DFT results

Nb-Ti-Fe compound NbTiFe (space group Imma, No. 74) by revTPSS => average DOS within approximately ±0.2 eV of the Fermi level 0.915 states/eV per atom, spin polarization near E_F 26.72 %, highest spin moment of any atom 1.384 Bohr magnetons
Sr-Pt-Al compound SrPt3Al2 (space group P6/mmm, No. 191) by DFT (PBEsol) (remark: doubtful) => basal-plane Drude plasma energy ħω_p 3.189 eV
HfVPt2 (space group Imma) by DFT (r2SCAN) => ΔH_f -0.64 eV per atom
Ta-W-Mo compound Ta2WMo (space group P4mm, No. 99) by hybrid DFT (HSE06) => V/N 16.7 A^3/atom
Zn-Ag-Cu compound Zn3AgCu2 (space group P4/mmm, No. 123) by DFT-LDA (remark: doubtful: it includes the strain energy of another functional's geometry) => ΔH_f -0.08 eV per atom
Os-Pt compound OsPt4 (space group I4/m, No. 87) by DFT (r2SCAN) => average DOS within approximately ±0.2 eV of the Fermi level 0.934 states/eV per atom
vanadium silicide (V5Si) (space group Cmmm, No. 65) by DFT-LDA => average DOS within approximately ±0.2 eV of the Fermi level 1.001 states/eV per atom
CaMg3H4N4 (space group P2, No. 3) by r2SCAN+rVV10 (remark: doubtful: the cell and its end members may not have kept one structure) => formation energy referenced to the Ama2 phases of MgHN and CaHN 62.22 meV/atom